formula	symmetry	theory	result
Ni₂IrO₄	No. 71	r²SCAN+U	average volume per atom 10.7 Å³/atom
TaOsIr	No. 44	DFT-r2SCAN	modulus of rigidity 124 GPa; Young's modulus of elasticity 330 GPa